Calculated properties

Calculations on an F atom (bonded to Mo; one of 2 alike) of intact adsorbed MoF6 on hydroxylated monoclinic HfO2(-111), with 2.3 terminal OH, 2.3 bridging OH and 2.3 H2O per nm² (coverage 0.76 per nm²) with PBEsol ΔSCF on r²SCAN+rVV10 geometries (remark: not checked against measurements; a bond of the surface opens; less sure, as electrons probably drifted into a level that the hole pulls down) yield a F 1s core-electron binding energy shift (ΔCEBE) relative to F bound to Mo in an isolated MoF6 molecule of -3.48 eV.
Calculations on an F atom (in a molecule with no bond to the surface; bonded to Br; accepting 2 H bonds from O; one of 2 alike) of intact adsorbed BrF3 on silanol-terminated SiO2 (α-cristobalite, (101) face) with 4.9 single ≡Si–OH sites per nm² (adsorption density 0.61 nm⁻²) with r²SCAN ΔSCF on r²SCAN+rVV10 geometries (remark: not checked against measurements) yield a F 1s core-level shift vs. gas-phase BrF3 (F bonded to Br, F–Br bond length 1.83 Å) of -1.20 eV, an initial-state part of the F 1s shift (relative to F bonded to Br in gaseous BrF3, F-Br 1.83 Å) of -0.18 eV and a final-state (screening) part of the F 1s shift (relative to F bonded to Br in gaseous BrF3, F-Br 1.83 Å) of -1.02 eV.
Calculations on an F atom (in F3S; bonded to S; F-S 1.60 Å) of reacted SF4 (split into F3S (on O) and F (on Al)) on bare α-Al2O3(0001) (coverage 0.73 per nm²) with r²SCAN ΔSCF on r²SCAN+rVV10 geometries (remark: not checked against measurements; other products may be lower) yield a F 1s BE shift from the 4-atom average of F bonded to S in gas-phase SF4 of -1.88 eV, a ΔE_IS(F 1s) relative to F bonded to S in gaseous SF4, averaged over 4 such F atoms of -0.36 eV and a final-state component of the F 1s core-level shift (CLS) vs. F bonded to S in gas-phase SF4, mean of 4 such atoms of -1.52 eV.
Calculations on an F atom (in F5Mo; bonded to Mo, and to In of the surface; F-Mo 1.93 Å, F-surface In 2.30 Å; one of 2 alike) of reacted MoF6 (split into F5MoO (with O from the slab, on In) and F (on In)) on bare bixbyite In2O3(111) (coverage 0.56 per nm²) with r²SCAN ΔSCF on r²SCAN+rVV10 geometries (remark: not checked against measurements; other products may be lower; less sure, as electrons probably drifted into a level that the hole pulls down) yield a F 1s core-electron binding energy shift (ΔCEBE) relative to F bound to Mo in an isolated MoF6 molecule of -2.00 eV and a final-state term of ΔBE(F 1s) vs. gas-phase MoF6 (reference F bonded to Mo) of -1.09 eV.